First-principles data

Within PET-OMAD-S (machine-learned potential), tetragonal Ta2Rh2In (space group No. 139) is found to have a bulk elastic modulus of 168 GPa.
rhombohedral GaAlSb2 (space group No. 160) (-1.2% biaxial strain parallel to (0001)) was studied in HSE06, where its calculated band-gap energy equals 1.13 eV.
rhombohedral Nb3Mo3PtAl (space group No. 146) was studied in MACE-MPA-0 (machine-learned potential), where its formation energy per atom equals -0.28 eV/atom.
Ca2PdNiZn (space group Imm2) was studied in HSE06 (remark: without LO-TO splitting), where its top zone-centre optical mode equals 203 cm⁻¹.
rhombohedral MgZnTiSnO6 (space group No. 146) was studied in MACE-MPA-0 (machine-learned potential), where its mean atomic volume equals 11.3 A^3/atom.
Ca2AuP (space group R3m) was studied in PET-OMAD-S (machine-learned potential), where its bulk elastic modulus equals 41 GPa.
tetragonal Hf2Pd3Ag (space group No. 99) was studied in r²SCAN, where its mean atomic volume equals 17.2 A^3/atom.
Within SevenNet-l3i5 (machine-learned potential), trigonal Sc2InAlN4 (space group No. 156) (in the Sc2GaAlN4 lattice) is found to have a lowest zone-center optical phonon frequency (negative if imaginary) of 68.40 cm⁻¹.
Within r²SCAN, rhombohedral SrSnS3 (space group No. 167) (in the BaSnS3 lattice) is found to have a lowest zone-center optical phonon frequency (negative if imaginary) of -79.77 cm⁻¹.
Within r2SCAN+D3(BJ)-ATM, trigonal Cd3Be3S2Se4 (space group No. 156) is found to have a lowest zone-center optical phonon frequency (negative if imaginary) of 24.91 cm⁻¹, a mean electronic dielectric constant ε_∞ of 5.833 and a polarization-averaged long-wavelength refractive index of 2.415.
Within MS-PBEl, hexagonal Nb2BSb (space group No. 194) (in the Nb2BAs lattice) is found to have a density of states N(E) averaged over approximately E_F ± 0.2 eV of 0.299 states/eV per atom.
Within PBEsol, orthorhombic PdCd2Au (space group No. 69) is found to have a mean atomic volume of 17.3 A^3/atom.
Within PET-MAD-S 1.6 (machine-learned potential), orthorhombic Ca4Ru3IrGa2Si2 (space group No. 42) is found to have a formation energy per atom of -0.62 eV/atom.
K2Li2ThO4 (space group C2/m) was studied in PBEsol, where its m_e* equals 0.56 m0.
Within TASK, Pt4Pd3Si (space group I4/mmm) (+2.25% shear strain between [110] and [001]) is found to have a density of states N(E) averaged over approximately E_F ± 0.2 eV of 0.919 states/eV per atom.
rhombohedral BSe (boron monoselenide) (space group No. 166) was studied in rev-vdW-DF2, where its lowest zone-center optical phonon frequency (negative if imaginary) equals 126.4 cm⁻¹, its κ_l,avg (300 K) equals 70.14 W m⁻¹ K⁻¹, its lattice thermal conductivity perpendicular to the c axis at room temperature equals 103.7 W m⁻¹ K⁻¹ and its isotropic average of the lattice thermal conductivity tensor at room temperature in the absence of isotopic disorder equals 141.3 W m⁻¹ K⁻¹.